{"formula": "ZnH2", "sg": "Cmce", "xc": "rev-vdW-DF2", "formation energy [eV per atom]": 0.29}
{"formula": "hafnium oxide", "sg": "No. 61", "xc": "Slack's formula on r²SCAN's elastic constants", "lattice thermal conductivity at 300 K by Slack's formula [W/(m K)]": 7.0, "experimental value": "HfO2 (monoclinic, P21/c): thermal conductivity = 1.14 W/(m K)"}
{"formula": "Ag2AlBO4", "sg": "No. 82", "xc": "AMSET without the carriers' screening of phonons (r²SCAN's bands fitted to HSE06's, with spin-orbit coupling)", "mobility of electrons at 900 K by AMSET [cm²/(V s)]": 10, "peak power factor with electrons at 900 K by AMSET [μW/(cm K²)]": 2.9, "Seebeck coefficient with 10¹⁹ electrons per cm³ at 900 K by AMSET [μV/K]": -317, "peak figure of merit with electrons at 900 K for an assumed lattice": 0.21, "mobility of electrons at 900 K by AMSET along the second-best axis [cm²/(V s)]": 10, "rate at which polar phonons scatter electrons in the pure crystal at 900 K [per ps]": 407.8}
{"formula": "PdPt3Si4S4", "sg": "No. 146", "xc": "r²SCAN+rVV10", "volume [Å³ per atom]": 16.2}
{"formula": "V4NiB4", "sg": "Immm", "case": "(101) surface", "xc": "DFT-r2SCAN", "surface energy [J/m²]": 3.23}
{"formula": "BiAlSb2O8", "sg": "No. 15", "case": "temperature: 300", "xc": "Boltzmann equation in PET-MAD, on a structure that the potential relaxed and DFT didn't", "mean lattice thermal conductivity at 300 K by the Boltzmann equation in a learned potential [W/(m K)]": 6.87, "lattice thermal conductivity in its best direction at 300 K by the Boltzmann equation in a learned potential [W/(m K)]": 8.91, "lattice thermal conductivity in its worst direction at 300 K by the Boltzmann equation in a learned potential [W/(m K)]": 5.30, "ratio of the best direction's lattice thermal conductivity to the worst's at 300 K by the Boltzmann equation in a learned potential": 1.68, "mean lattice thermal conductivity with one isotope of each element at 300 K by the Boltzmann equation in a learned potential [W/(m K)]": 6.89, "mean width of the phonons, as a share of their frequency, at 300 K by the Boltzmann equation in a learned potential [%]": 1.18}
{"formula": "Ca4Ir6O19", "sg": "I23", "xc": "DFT-r2SCAN", "largest atomic moment [μB]": 0.64, "magnetisation [T]": 0.00, "size of the spin polarisation at Fermi level [%]": 0.00, "lead of parallel spins over the best other order [meV per magnetic atom]": -31}
{"formula": "Zr2GeN4", "sg": "No. 227", "xc": "DFT-r2SCAN", "formation energy [eV per atom]": -1.08}